DFT results

amorphous Mg₀.₅Zn₀.₅O₀.₇₃N₀.₁₈/4H-SiC stack by dielectric-dependent PBE0 (remark: a learned potential made the glass) → calculated insulator gap 3.026 eV
largely disordered CdSc gate electrode on amorphous ZrO₂, with 2 interfacial O atoms per nm² by r2SCAN with HSE06 band edges (remark: a learned potential made the glass; doubtful) → hole barrier 4.366 eV
LaCd(100) (Pm-3m) contact on Pr₂O₂Te(102) (I4/mmm) by r2SCAN+rVV10 with HSE06 band edges (remark: this method failed a lab check: a barrier's change between two metals on one substrate; 4f levels left out) → electron barrier 0.20 eV, hole barrier 2.05 eV
Si₂N₂O(110) (Cmc2₁) deposited on Ca₃BiN(110) (Pm-3m) by r2SCAN+rVV10 with HSE06 band edges → valence offset (film less substrate) -3.94 eV, conduction offset (film less substrate) 2.00 eV
Nb₂Se on Ge(111) by r²SCAN → interface energy 0.20 J/m²
amorphous Lu2O3 on 4H-SiC by r²SCAN (remark: a learned potential made the glass) → insulator density 9.266 g/cm³, insulator's optical permittivity 3.665
MgGeP₂(101) (I-42d) deposited on CuGaSe₂(101) (I-42d), coincidence cell 2 by r2SCAN+rVV10 (remark: this method missed its lab check) → valence offset (film less substrate) -0.55 eV, conduction offset (film less substrate) 0.56 eV
crystalline Re₃Ni gate electrode on amorphous HfSiO₄, with 7 interfacial O atoms per nm² by r2SCAN with HSE06 band edges (remark: a learned potential made the glass; doubtful) → hole barrier 3.36 eV
P21/m ZrSe3(001) on I222 Ag2BaSnSe4(100) by r2SCAN+rVV10 → work of separation 0.20 J/m², shortest distance across 3.54 Å, interface dipole -0.01 eV
PtSi(100) (Pnma) on a KAs(001) (P2₁2₁2₁) substrate by r2SCAN+rVV10 → shortest distance across 2.44 Å, interface dipole 3.27 eV
YPt₃(100) (Pm-3m) contact on CaO₂(001) (I4/mmm) by r2SCAN+rVV10 with HSE06 band edges (remark: this method failed a lab check: a barrier's change between two metals on one substrate) → electron barrier 2.45 eV, hole barrier 2.66 eV
ScPt₃(100) (Pm-3m) contact on In₂Si₂O₇(110) (C2/m) by r2SCAN+rVV10 with HSE06 band edges (remark: this method failed a lab check: a barrier's change between two metals on one substrate) → electron barrier 0.57 eV, hole barrier 4.21 eV
crystalline Y gate electrode on amorphous Al₂O₃ by r²SCAN (remark: a learned potential made the glass; this method failed its lab check) → effective work function 3.327 eV
largely disordered AlPd gate electrode on amorphous ZrO₂, with 2 interfacial O atoms per nm² by r²SCAN (remark: a learned potential made the glass) → work function of the parted electrode 4.814 eV, unrelaxed work of separation 3.406 J/m²
Pd₂B on AlN(10-10) by r2SCAN with HSE06 band edges (remark: this method failed its lab check) → electron barrier 2.26 eV, hole barrier 3.35 eV
ZnSnP₂(100) (I-42d) on a GaP(100) (F-43m) substrate, coincidence cell 2 by r2SCAN+rVV10 → work of separation 2.36 J/m², shortest distance across 2.33 Å, interface dipole -0.51 eV